DFT results

formula	space group	case	theory	minimum optical phonon frequency ω<sub>min</sub> at the Γ point (imaginary modes negative) [cm-1]
AlGa<sub>3</sub>AsSb<sub>3</sub>	P3m1	[11-20] axis strained by -3%, remaining dimensions unchanged	PET-OMAD-S (machine-learned potential)	35.30